Compound, System, Theory, Remark, Result
"In-Ga-Zn oxide (amorphous, 1:1:4 metal atomic ratio)", "O atom (bonded to 2 In and 1 Ga; 3.36 Å from the defect) at an O vacancy with one H 4.2 Å away (charge -1; as H on metal; the missing O was bonded to 4 Zn; the metals nearest to the vacant site are Zn at 1.5 Å, Zn at 1.7 Å, In at 2.1 Å, Zn at 2.7 Å and Zn at 3.3 Å)", r2SCAN meta-GGA, "not checked against measurements; a learned potential made the glass; it may ionize in a larger cell; metals trap two of the electrons, and in HSE06 such forms are almost never as stable as charge +1; without the cell's charged background, about 0.2 eV higher per unit of positive charge; with the core hole its sign may differ", O 1s XPS binding energy shift (initial-state approximation) referenced to the mean of all O sites in the defect-free film -0.32 eV; initial-state O 1s core-level shift (CLS) from the same atom's binding energy in the pristine structure 0.01 eV
aqueous cleavage of the Ge-O bond of GeH2(GeH3)-OH (a cluster model of germanium) by F⁻, "with 3 extra explicit water molecules and 1 M etchant, via an associative route", ωB97M-V/C-PCM//B3LYP-D4, "this method missed its lab check; the change with temperature is unreliable; rough, as its top isn't a saddle", log10(k_Eyring/s⁻¹) per bond at 80 °C with 1 mol/L etchant -2.4